{"compound": "cubic Y₂O₃", "system": "Ti_Y, charge +2, spin 1/2, on the Y site with 6 O at a mean 2.28 Å, about C1 symmetry, nucleus: Y with 6 O at 2.21 to 2.40 Å, 2.25 Å from the atom with the most spin", "method": "r²SCAN on HSE06 geometries", "remark": "the isotropic part lacks core polarization", "isotropic ⁸⁹Y hyperfine coupling a [MHz]": 8.33, "axial ⁸⁹Y hyperfine coupling b (A∥ = a + 2b) [MHz]": 0.18}